DFT results

r2SCAN+rVV10 gives the reaction [C6H6N]* + AlCl3 → Cl* + [C6H6N]AlCl2 at a full inhibitor layer of aniline (bound by aniline → C6H6N* + ½ H2; 5.4 per nm²), less one molecule per cell, on clean Cu(111) (cell footprint 1.48 nm²) an Al–N distance of the forming or breaking bond in the activated complex of 2.97 Å, an Al–Cl distance of the forming or breaking bond in the activated complex of 2.17 Å and a Cl–Cu distance of the forming or breaking bond in the activated complex of 2.43 Å. r2SCAN+rVV10 gives the reaction [C6H6N]* + AlCl3 → Cl* + [C6H6N]AlCl2* at a full inhibitor layer of aniline (bound by aniline → C6H6N* + ½ H2; 2.7 per nm²) on clean W(110) (cell footprint 1.48 nm²) an Al–N distance of the forming or breaking bond in the activated complex of 2.85 Å, an Al–Cl distance of the forming or breaking bond in the activated complex of 3.39 Å, a Cl–W distance of the forming or breaking bond in the activated complex of 3.27 Å and a N–W distance of the forming or breaking bond in the activated complex of 3.29 Å.